Computed values

r2SCAN+rVV10 run on interstitial N at the coincidence interface of Pnma NiSi(010) with two sheets of graphene, one solute atom per 1.13 nm², matched at 4:21 surface cells, rotated by 12.6°, graphene strained by 2.4% and 1% (remark: not checked against measurements; an idealized interface, with no sites tried inside the graphene) finished: E_FS^seg, bulk NiSi interstitial site to NiSi fracture surface (negative if bound) = -2.99 eV
r2SCAN run on interstitial H at the coincidence interface of Pnma NiSi(010) with Ta-terminated WC-type TaN(0001), one solute per 1.42 nm² of interface, lattice-matched at 5:19 surface cells with a 7.4° twist, mismatch strain of 3.5% and -3% taken up by TaN (remark: not checked against measurements; an idealized interface, with no sites tried inside the TaN; the host has moments that may be an artifact; the conductor would break within itself first) finished: energy to move a solute from an interstitial site in bulk NiSi to the TaN fracture surface (negative if bound) = -2.50 eV